DFT results

1. baddeleyite (zirconia), zirconium-site yttrium (Y$_{\mathrm{Zr}}$), charge +1, spin 1, about C1 symmetry, nucleus: O with 3 Zr at 2.09 to 2.40 Å and 1 O at 2.26 Å, 2.68 Å from the atom with the most spin: r2SCAN on HSE06 geometries (remark: a lower, rearranged state exists; in a test radical the isotropic part was over 25% off the all-electron value) isotropic ¹⁷O hyperfine coupling a -45.4 MHz, axial ¹⁷O hyperfine coupling b (A∥ = a + 2b) -32.7 MHz